DFT results

With RPBE on r2SCAN+rVV10 geometries, we obtain for one Ir atom on free-standing monolayer h-BN with a single B vacancy whose 3 rim atoms are replaced by O (remark: not checked against measurements) a cross-layer diffusion barrier starting at the landing site of 1.56 eV.
Calculations on the jump of one solute Ti atom into a neighboring Au vacancy in Au (Fm-3m) (2.92 Å jump with fractional vector 0, 0.5, 0.5) with RPBE (remark: not checked against measurements; sensitive to the k-points; not relaxed in its magnetic state) yield an activation barrier for the jump of 0.84 eV.
Calculations on CH₂ on mono-Cl-terminated Si(100)-(2×1), both dimer atoms carrying one Cl each (coverage 0.85 per nm², reacted: its C on 2 Si, inserted into a surface bond, and in the surface 1 Si-Si bond opened) with ωB97M-V//r2SCAN+rVV10 (remark: not checked against measurements; other products may be lower) yield a reactive adsorption energy relative to the gas-phase molecule (negative = exothermic) of -5.16 eV.
With HSE06 on r2SCAN geometries, we obtain for an O atom (bonded to 1 In and 3 Zn; to 1 In and 4 Zn without the defect; 2.48 Å from the defect) at an O vacancy holding one H (charge +1; as H on metal; the missing O was bonded to 2 In and 2 Zn; nearest metals Zn at 1.8 Å, In at 2.2 Å, In at 2.4 Å, Zn at 2.6 Å and Zn at 3.0 Å) in amorphous indium-zinc oxide (1:3 In:Zn) (remark: such values missed their lab check; a learned potential made the glass; the sign means little, as η is near 1) a ¹⁷O quadrupolar coupling constant C_Q of -1.30 MHz.
Calculations on the gas-phase dissociative electron attachment e⁻ + SiCl(NMe2)2 → SiCl(NMe2) + NMe2⁻ with ωB97M-V//ωB97X-D3(BJ) (remark: not checked against measurements) yield a thermochemical threshold Eth(0 K) of 1.32 eV.
With a collision-limit estimate on r2SCAN-D4//PBE0-D3(BJ), we obtain for the gas-phase reaction ZnMe(OSiH3) → ZnMe + OSiH3 (remark: not checked against measurements) an upper limit of log10 k∞ (k∞ in s⁻¹) at 200 °C of -30.7, an upper limit of log10 k∞ (k∞ in s⁻¹) at 300 °C of -22.3 and an upper limit of log10 k∞ (k∞ in s⁻¹) at 400 °C of -16.3.
With optB88-vdW//rev-vdW-DF2, we obtain for HBr* on the N-terminated ε-TaN(101̄1) surface (remark: the same calculation in rev-vdW-DF2 missed its lab check) an adsorption energy ΔE_ads (exothermic negative) of -0.88 eV.
With RPBE on rescaled r2SCAN geometries, we obtain for a neutral Al vacancy in V2AlC (P63/mmc) (removed Al referred to the pure element) (remark: not checked against measurements) a formation energy of 2.72 eV.
With PBEsol on HSE06 geometries, we obtain for Na on Ga's site in wurtzite GaN (P63mc) (charge +1, spin 3/2, about C3v symmetry, nucleus: Ga with 4 N at 1.94 to 1.95 Å, 3.45 Å from the atom with the most spin, mean of 3 alike) (remark: the isotropic part lacks core polarization) an isotropic hf interaction constant a of ⁶⁹Ga of -5.79 MHz and an anisotropic part (A∥ − a_iso)/2 of the ⁶⁹Ga hyperfine interaction of 0.20 MHz.
Calculations on AlCl₂F adsorbed on IrAl(110) exposing both Al and Ir atoms with detailed balance with unit sticking on rev-vdW-DF2 (remark: this method missed its lab check on binding energies) yield a lg(k_des/s⁻¹) at T = 200 °C of -5.5, a lg(k_des/s⁻¹) at T = 300 °C of -1.5 and a lg(k_des/s⁻¹) at T = 400 °C of 1.2.
Calculations on the aqueous cleavage of the Si-C bond of Si(OH)3-C≡CH (a cluster model of a low-k film, as made or after a plasma) by water (+3 explicit H2O, pure H2O, associative) with DLPNO-CCSD(T)/CBS//B3LYP-D4 plus ωB97M-V/SMD solvation (remark: this method missed its lab check) yield a ΔG‡ at 25 °C (maximum rise in G from the reactants or any prior minimum) of 117.9 kJ/mol and a log10 of the per-bond transition state theory rate in s⁻¹ at 25 °C in pure H2O of -7.9.
With a mean-field microkinetic model on r2SCAN+rVV10//rev-vdW-DF2 (worse than guessing on published processes), we obtain for thermal ALD of Ni2Si on Ni-terminated δ-Ni2Si(100) (axes b < a < c) from Ni(tmeda)Cl2, then SiH4, then H2 (doses: 10 Pa for 2 s then 100 Pa for 10 s then 100 Pa for 10 s, with 5 s purges, tmeda: tetramethylethylenediamine) (remark: this model missed its lab check; growth from the precursor alone may be false; the model has no sink for the precursor's carbon, so any that stays limits growth; some by-products' volatility is assumed; the precursor may be bound too weakly, as this method favours another spin; saturation is unsure, as dense layers rebuild the surface; unlimited, CVD-like growth from an endless supply of gas, off the film's composition, with solid C favoured; the amount may depend on the film's assumed reach) a net growth per cycle (GPC) of Ni at 400 °C of 50 atoms/nm² and a net growth per cycle (GPC) of Si at 400 °C of 100 atoms/nm².
Calculations on a surface Ru atom (bonded to 2 H and 9 Ru, and to Si of the adsorbate; 1.1 Å below the adsorbate-free surface's top heavy atom) beside reacted SiH3(NiPr2) (split into C6H14NSi (on O and Ru) and 3 × H (on Ru)) on 0.25 ML O(hcp)/Ru(0001)-(2×2) (adsorbate coverage of 0.99 per nm²) with PBEsol ΔSCF on r2SCAN+rVV10 geometries (remark: its lab check passed, but had no case like this; other products may be lower) yield a binding energy of the Ru 3d5/2 photoemission line (zero at the Fermi level, calibrated using one measured line) of 279.69 eV and a Ru 3d5/2 binding energy shift relative to the substrate peak of -0.30 eV.
Calculations on gaseous PtO(OH) (name: hydroxooxoplatinum) with ωB97M-V without VV10//ωB97X-D3(BJ) yield a permanent dipole moment of 2.09 D.
Calculations on electron-impact ion-pair formation from gas-phase CHCl₂I giving CCl₂I⁺ and H⁻ with PBE0-D3(BJ)//ωB97X-D3(BJ) (remark: not checked against measurements) yield a thermochemical threshold Eth(0 K) of 10.96 eV.
Calculations on wurtzite AlN with La on 33.3% of the cation sites ((0001) film at -3% biaxial strain, one quasi-random Al32La16N48 cell) with r²SCAN (remark: not checked against measurements) yield a static dielectric constant perpendicular to c at fixed strain of 15.54 and a static dielectric constant parallel to c at constant strain, ε∥^S of 18.59.